{"formula": "Rb5AsS4F2", "sg": "Amm2, no. 38", "xc": "DFT-HSE06", "calculated least direct gap [eV]": 3.21, "calculated band gap with spin-orbit coupling [eV]": 3.21}
{"formula": "Rb4TiO4", "sg": "P-1, no. 2", "xc": "DFT-HSE06", "calculated least direct gap [eV]": 4.41, "calculated band gap with spin-orbit coupling [eV]": 4.31}
{"formula": "CsBeUSe3", "sg": "Cmcm, no. 63", "xc": "DFT-HSE06", "calculated least direct gap [eV]": 1.09}
{"formula": "Ba2CuAmO6", "sg": "I4/mmm, no. 139", "xc": "DFT-HSE06", "calculated least direct gap [eV]": 1.97}